DFT results

Q: What does rev-vdW-DF2 give for the sublimation K4(OSiMe3)4(s) → K4(OSiMe3)4(g) (molecular crystal in the F-43c structure, primitive cell of 2 formula units) (remark: this method missed its lab check on differences between like compounds; probably too high, as the crystal has no thermal expansion or disorder)?
A: The molar sublimation entropy Δ_subS_m(298 K, 1 bar) is 321 J/(mol K).

Q: What does rev-vdW-DF2 give for solid Ba(C5Me5)2(thf)2 (molecular crystal in the C2/c structure, primitive cell of 4 formula units) (remark: this method missed its lab check on differences between like compounds; probably too high, as the crystal has no thermal expansion or disorder)?
A: The molar sublimation entropy Δ_subS_m(298 K, 1 bar) is 293 J/(mol K).

Task: estimate the rev-vdW-DF2 result for solid Os(C5Me5)H5 (molecular solid, space group P21212, 4 formula units in the primitive cell) (remark: this method missed its lab check on differences between like compounds; probably too high, as the crystal has no thermal expansion or disorder; a very soft mode may overstate the entropy and pressure).
Answer: molar sublimation entropy Δ_subS_m(298 K, 1 bar) 194 J/(mol K)